With r²SCAN+rVV10, we obtain for SnBaSb [#129] an average Bader volume of Ba of 29.1 Å^3, an average Bader volume of Sn of 38.3 Å^3 and an average Bader volume of Sb of 47.7 Å^3.
Calculations on Y2TiPt4Al3 [P-4m2] with r2SCAN meta-GGA yield an average Bader volume of Y of 15.6 Å^3, an average Bader volume of Ti of 10.7 Å^3, an average Bader volume of Pt of 30.4 Å^3 and an average Bader volume of Al of 7.1 Å^3.
With r²SCAN+rVV10, we obtain for CoTeS [#156] an average Bader volume of Co of 10.4 Å^3, an average Bader volume of Te of 25.6 Å^3 and an average Bader volume of S of 20.1 Å^3.
Calculations on rhodplumsite (Pb$_{2}$Rh$_{3}$S$_{2}$) with r2SCAN meta-GGA yield an average Bader volume of Rh of 16.6 Å^3, an average Bader volume of Pb of 21.5 Å^3 and an average Bader volume of S of 20.2 Å^3.
Calculations on Ga$_{2}$ZnSc$_{2}$ [#127] with r2SCAN meta-GGA yield an average Bader volume of Sc of 12.4 Å^3, an average Bader volume of Zn of 20.9 Å^3 and an average Bader volume of Ga of 22.9 Å^3.
Calculations on LiLuPtPb [F-43m] with r2SCAN meta-GGA yield an average Bader volume of Li of 3.6 Å^3, an average Bader volume of Lu of 15.7 Å^3, an average Bader volume of Pt of 28.5 Å^3 and an average Bader volume of Pb of 27.7 Å^3.
Calculations on Ba13Bi11O36 [P-1] with r2SCAN meta-GGA yield an average Bader volume of Ba of 23.9 Å^3, an average Bader volume of Bi of 14.3 Å^3 and an average Bader volume of O of 14.9 Å^3.
With r²SCAN+rVV10, we obtain for TiLiK$_{2}$As$_{2}$ [#72] an average Bader volume of K of 23.0 Å^3, an average Bader volume of Li of 4.0 Å^3, an average Bader volume of Ti of 12.9 Å^3 and an average Bader volume of As of 44.1 Å^3.
Calculations on Ga$_{4}$Ni$_{7}$La$_{3}$ [#12] with r2SCAN meta-GGA yield an average Bader volume of La of 20.4 Å^3, an average Bader volume of Ni of 15.1 Å^3 and an average Bader volume of Ga of 16.7 Å^3.
Calculations on RhSc$_{2}$La [#123] with r2SCAN meta-GGA yield an average Bader volume of La of 34.8 Å^3, an average Bader volume of Sc of 14.6 Å^3 and an average Bader volume of Rh of 29.7 Å^3.
With r2SCAN meta-GGA, we obtain for GaCrTiC [#187] an average Bader volume of Ti of 9.6 Å^3, an average Bader volume of Cr of 10.0 Å^3, an average Bader volume of Ga of 19.7 Å^3 and an average Bader volume of C of 11.4 Å^3.
Calculations on C$_{8}$H$_{20}$NiO$_{4}$P$_{2}$S$_{4}$ [#14] with r²SCAN+rVV10 yield an average Bader volume of Ni of 15.7 Å^3, an average Bader volume of H of 6.7 Å^3, an average Bader volume of C of 9.0 Å^3, an average Bader volume of P of 6.0 Å^3, an average Bader volume of O of 14.2 Å^3 and an average Bader volume of S of 31.4 Å^3.